Calculated properties

PBEsol gives CuRhZnSi (No. 216) a heat of formation of -0.18 eV per atom.
PET-OMat-S (machine-learned potential) predicts that Ti4CoNi7 (P2/m) has a heat of formation of -0.37 eV per atom.
PBEsol predicts that InSc3N4 (No. 47) has a heat of formation of -1.51 eV per atom.
r²SCAN+D3(BJ)-ATM gives KGeTaO5 (No. 15) (remark: doubtful: it includes the strain energy of another functional's geometry) a heat of formation of -2.52 eV per atom.
LDA gives Li3K5O4 (No. 215) (remark: doubtful: it includes the strain energy of another functional's geometry) a heat of formation of -1.26 eV per atom.
r²SCAN+rVV10 predicts that SiWO5 (No. 38) (remark: doubtful: it includes the strain energy of another functional's geometry) has a heat of formation of -2.24 eV per atom.
HSE06 predicts that cobalt carbodiimide (No. 194) has a heat of formation of 0.29 eV per atom.
RPA@r²SCAN gives Ti2GeC (No. 160) a heat of formation of -0.78 eV per atom.
SevenNet-l3i5 (machine-learned potential) predicts that Ni3Ru3WMo2Nb3 (No. 2) has a heat of formation of -0.09 eV per atom.
LDA gives NbSi3CGe3 (No. 25) a heat of formation of 0.27 eV per atom.
HSE06 gives GaIn3N2As2 (No. 38) a heat of formation of 0.06 eV per atom.
PBEsol+D3 predicts that InSb2 (P-3m1) has a heat of formation of -0.01 eV per atom.